(101) face of alpha-cristobalite SiO2 carrying 4.9 hydroxyls per square nanometre as single silanols, C atom (in C5H14OSbSiTe; bonded to 3 H and C) of the adsorbed product of the step O-Sb(OEt)2* + Te(SiMe3)2 → O-Sb(OEt)(Te(SiMe3))* + SiMe3(OEt) (earlier: Sb(OEt)3 binds at O-H and loses OEt as EtOH), surface concentration Γ = 0.61 nm⁻² by HSE06 ΔSCF on r²SCAN+rVV10 geometries (remark: its lab check passed, but had no case like this; the product may have lower forms; less sure, as electrons probably drifted into a level that the hole pulls down) -> C 1s BE (vs. E_vac of the adsorbate-free surface, one-point calibration to experiment) 290.27 eV
Os [P63/mmc], K on Os's site by r2SCAN (remark: not checked against measurements) -> E_sol(K) vs. bulk K 8.00 eV
Si2Cl6 adsorption complex on clean Ti(0001), undissociated, 0.84 molecules/nm² by r²SCAN+rVV10 (remark: this method missed its lab check; the slab's magnetism is unchecked; the slab's magnetism is probably much exaggerated; at best metastable, as a reacted form is lower in r2SCAN+rVV10) -> binding energy to the surface (negative if bound) -0.57 eV
wet-etch step in which H3PO4 in water breaks the Si-O bond of the SiO2 cluster model SiF3-OSi(OH)3, 1 extra explicit water, etchant concentration 1 mol dm⁻³, secondary associative pathway (the lowest path found is another) by ωB97M-V/SMD//B3LYP-D4 (remark: this method missed its lab check; rough, as a constrained structure stands in for a saddle) -> activation free energy at 25 °C (largest rise from the reactants or any earlier minimum) 51.0 kJ/mol
Si3N4/Al0.25Ga0.75N structure with polar interfaces, added Se atom (bonded to 2 Si at 2.29 Å and 1 Al at 2.38 Å; 1.4 Å into the amorphous Si3N4 from the interface at the metal face (0001) of Al0.25Ga0.75N) at an N dangling bond (backed by two Si and one Al) with Se in place of the N (charge +1; spin moment 1 μB; 1.4 Å into the amorphous Si3N4 from the interface at the metal face (0001) of Al0.25Ga0.75N) in a stack by HSE06 (remark: one small model of the interface; its carriers may lie in a trap of the stack's own) -> IAO atomic charge of selenium in the electronic ground state -0.17 e
amorphous In-Ga-Zn-O (In:Ga:Zn = 1:2:1), O atom (bonded to 1 In and 2 Ga; 3.35 Å from the defect) at an O vacancy (charge 0; the missing O was bonded to 2 Ga and 2 Zn; nearest metals Ga at 1.3 Å, Zn at 1.8 Å, Zn at 2.0 Å, Ga at 2.4 Å and Ga at 3.2 Å) by r2SCAN (remark: not checked against measurements; a learned potential made the glass; includes a lasting rearrangement of the glass; with the core hole its sign may differ) -> initial-state oxygen 1s core-electron binding energy minus its mean value in the film without defects -0.12 eV, ΔE_B(O 1s, initial state) with respect to the same site in the defect-free cell 0.06 eV
Ge(110):F (1 F per top Ge), etch step (*Ge)(*GeF)2GeF + H2O(g) → (*Ge)(*GeF)2Ge(OH) + HF(g) (H2O replacing F), simulation cell of 1.36 nm² by RPBE//r²SCAN+rVV10 (remark: not checked against measurements) -> adsorption energy E_ads before reaction (negative = exothermic) -0.10 eV, reaction energy from separated reactants to separated products 0.13 eV, energy of the adsorbed products relative to the separated reactants 0.54 eV, desorption energy E_des of the volatile product -0.41 eV
SiHOC(CF3)(CHC(CF3)(O)) adsorbed on Rh(100) by rev-vdW-DF2 (remark: some starts fell apart, so it may be short-lived) -> closest O(ads)–Rh(surf) contact 2.11 Å, closest C(ads)–Rh(surf) contact 2.10 Å, closest Si(ads)–Rh(surf) contact 2.41 Å, maximum O–C bond distance in the adsorbate 1.41 Å, longest C–C bond in the adsorbed species 1.54 Å, d_O–Si of the adsorbed species 1.70 Å